InGaSe2 in I222 (-1% uniaxial strain along [010]) was studied in MACE-MPA-0 (machine-learned potential), where its atomic volume equals 27 A^3/atom.
Within HSE06@PBE, GeSi2 in P-3m1 is found to have a calculated Eg (direct) of 1.882 eV.
Within RPBE, a 2D form of BiSbSe2Te (+4% uniaxial strain along a shortest lattice vector) is found to have an ionisation energy of 5.3 eV.
Within PET-OMAD-S+D3(BJ) (machine-learned potential), NaLiH2 in P4/mmm (remark: without LO-TO splitting) is found to have a highest optical phonon frequency at Γ of 1079 cm-1.